Calculated properties

formula & symmetry & theory & remark & result \\
\hline
rhombohedral intermetallic W2Ru5 & R-3m & PET-OMAD-S (machine-learned potential) & - & Hill shear modulus 137.6 GPa; Young's modulus E in the Hill approximation 359.8 GPa; C11 519.0 GPa; C12 230.5 GPa; C13 178.7 GPa; C33 594.4 GPa \\
TaSn3Se8 & P-3m1 & HSE06 & doubtful: it includes the strain energy of another functional's geometry & formation enthalpy -0.46 eV atom⁻¹ \\